MgHgS2 (space group Pmc21) | r²SCAN | ρ$_{calc}$ 4.943 g/cm³ | average nearest-neighbor distance ⟨d$_{NN}$⟩ 2.477 Å | unit-cell edge length a 4.116 Å | lattice constant b 7.054 Å | length of lattice vector c 6.689 Å | shortest Hg nearest-neighbor distance 2.569 Å